Computed values

Crystal	Space group	Functional	Remark	Excess enthalpy over a mechanical mixture of Cm ScInN2 and Cm ScAlN2 [meV per atom]
Sc3AlIn2N6	Cm	optB86b-vdW	doubtful: it includes the strain energy of another functional's geometry	38.69